Calculated properties

orthorhombic AlB2N3 [Imm2] (at 20 GPa) was studied in DD-r2SCANH, where its calculated band-gap energy equals 5.2 eV. Within PBEsol+DMFT, Ru3Al [Fm-3m] (on the lattice of Fe3Al) is found to have a largest persistent d-electron local moment in the paramagnet of 0.500 μ_B, a largest unscreened (instantaneous) d-shell local moment of 1.635 μ_B and a mass enhancement factor of 1.501. tetragonal GaAlAg2S4 [I-4] was studied in HSE06 (remark: doubtful: it includes the strain energy of another functional's geometry), where its ΔH_mix relative to AgGaS2 (I-42d) and AgAlS2 (I-42d) equals 0.956 meV/atom. orthorhombic RuTi3CN3 [Pmm2] was studied in HSE06, where its electronic DOS in a window of about ±0.2 eV centered on the Fermi energy equals 0.149 states/eV per atom.